orthorhombic AgAu2PS4 in I222, no. 23; r2SCAN with spin–orbit coupling; valence spin splitting: 4 meV; valence spin splitting coefficient α: 0.23 eV Å; conduction spin splitting: 100 meV
rhombohedral ordered In0.5Ga0.5F3 in R-3, no. 148; r2SCAN; mean electron effective mass: 0.52 m_e
tetragonal HfRu5Ga4 in P4/mmm, no. 123; r2SCAN; formation energy: -0.43 eV/atom
Cr3Ir7 in C2/m; r2SCAN; formation energy: -0.24 eV/atom
monoclinic Sr2CrMoO6 in P2_1/c, no. 14; r2SCAN+U; net magnetic moment: 0.20 μB/atom
tetragonal CrPd9Bi2 in P4/mmm, no. 123; r2SCAN; mean Bader charge (Cr): 0.98 e; mean Bader charge (Pd): -0.26 e; mean Bader charge (Bi): 0.70 e
orthorhombic AgSO4 in Pnma, no. 62; r2SCAN; nearest neighbours (S–O): 1.45 Å; nearest neighbours (Ag–O): 2.16 Å
monoclinic LaPtAuSn2 in P2_1/m, no. 11; r2SCAN; mean interband ε2 from 800 to 2500 nm: 21